V5Cu in Cmmm, (010) surface, 12.0 Å film by BEEF-vdW -> calculated electronic band gap 0.00 eV
HfVO4 in P21/c by HSE06 -> calculated electronic band gap 2.60 eV
Sn2Pt2SSe7 in Cm by HSE06 -> calculated electronic band gap 1.02 eV
In4NP3 (11-20) in P3m1, 6.0 Å thin film by HSE06 -> calculated electronic band gap 1.64 eV
TiFe3Al2 in P4/mmm by PBEsol -> calculated electronic band gap 0.00 eV
MgZn2SSe2 (100) in I-4m2, 4.0 Å thin film by HSE06 -> calculated electronic band gap 3.62 eV
CaAgGa4 (110) in C2/m, 5.1 Å thin film by TM -> calculated electronic band gap 0.00 eV
Ca2ScAgTe4 in P2/m by evGW0@r2SCAN -> calculated electronic band gap 1.61 eV
YNi4Sb2 in P42/mnm, (100) surface, 11.1 Å film by TASK -> calculated electronic band gap 0.00 eV
Cu2SnSiF12 in P-1 by TM (remark: doubtful: the gap is so narrow that the bands may be crossed or inverted) -> calculated electronic band gap 0.09 eV
CaLa2Pt2PdSn3 in Amm2 by HISS -> calculated electronic band gap 0.00 eV
CsRbMg4Hg4As6 in Fmmm by HSE06 -> calculated electronic band gap 0.56 eV
TiNb2Mo in F-43m, (110) surface, 4.5 Å film by mBEEF -> calculated electronic band gap 0.00 eV
Ru3Ta3Ni2 in P4mm by HSE06 -> calculated electronic band gap 0.00 eV
IrRh2Co5 in C2221 by PBEsol -> calculated electronic band gap 0.00 eV
Sc4Pd2CuIn (10-10) in R-3m, 5.4 Å thin film by PBEsol -> calculated electronic band gap 0.00 eV
BaGaSnSb3 in P21/m, (010) surface, 4.5 Å film by HSE06 -> calculated electronic band gap 0.87 eV
SrPd2SnP in Fmm2 by r2SCAN -> calculated electronic band gap 0.00 eV
Fe2PtPdNi2 in P4/mmm, (101) surface, 7.7 Å film by HSE06 -> calculated electronic band gap 0.00 eV
YFBr2 in P63/mmc, two-dimensional (2D) nanosheet, layer count 2 by rev-vdW-DF2 -> calculated electronic band gap 3.82 eV
Y2CS in P63/mmc by EV93 -> calculated electronic band gap 0.23 eV
Sr2OSe in Cmcm by r2SCAN0 -> calculated electronic band gap 3.85 eV
InSnBr3 in R-3 by HSE06 -> calculated electronic band gap 2.45 eV
Mg2Ru2Sn, (100) film, about 10 Å thick (on the ordered crystal's own axes) by HSE06 -> calculated electronic band gap 0.00 eV
Sr2HgAsSb (100) in Cmc21, 6.9 Å thin film by HSE06 -> calculated electronic band gap 1.45 eV
Mg3SSe2 (010) in Cc, 18.6 Å thin film by LDA -> calculated electronic band gap 2.59 eV
Pb5Se5S in C2/m by MS-PBEl -> calculated electronic band gap 0.00 eV
ZnS2C2O6F6 in R-3 by HSE06+D3 -> calculated electronic band gap 8.16 eV
SnSi3CGe3 (11-20) in R3m, 7.6 Å thin film by HSE06 -> calculated electronic band gap 0.31 eV
TaRuCo2 (100) in I4/mmm, 3.7 Å thin film by r2SCAN -> calculated electronic band gap 0.00 eV
K2NaLiPbO4 in Cm by mTASK -> calculated electronic band gap 2.90 eV
TiZnGa (11-20) in P-6m2, 16.7 Å thin film by HSE06 -> calculated electronic band gap 0.00 eV